## Ca₂Mn₃O₈ (calcium manganese oxide) in C2/m
hybrid DFT (HSE06) results
calculated band gap: 3.49 eV

## NaInS₂ (sodium indium sulfide) in R3̄m
hybrid DFT (HSE06) results
calculated band gap: 2.81 eV
lab value: band gap = 2.3 eV

## Al₃CrO₆ (aluminum chromium oxide) in R3
hybrid DFT (HSE06) results
calculated band gap: 5.63 eV

## Ga₂BiP (gallium bismuth phosphide) in I4̄2d
r2SCANh results
calculated band gap: 0.63 eV

## Nb3N2 in R-3c
hybrid DFT (HSE06) results
calculated band gap: 0.00 eV

## Re₂ThSiC in Cmcm
DFT (r2SCAN) results
calculated band gap: 0.00 eV

## Li₂Ga₇ intermetallic in Cm
hybrid DFT (HSE06) results
calculated band gap: 0.33 eV

## In₂CuSe₃I in Cm
hybrid DFT (HSE06) results
calculated band gap: 1.25 eV

## Pd₄Ag₃ intermetallic in R3̄m
revTPSS results
calculated band gap: 0.00 eV

## Mg₅CdO₆ (magnesium cadmium oxide) in C2/m
hybrid DFT (HSE06) results
calculated band gap: 4.55 eV

## germanium(II) oxide (GeO) in P2₁2₁2₁
DFT (r2SCAN) results
calculated band gap: 1.22 eV

## Sr3Sc(BO3)3 in R-3
DD-RSH-CAM with spin-orbit coupling results
calculated band gap: 8.86 eV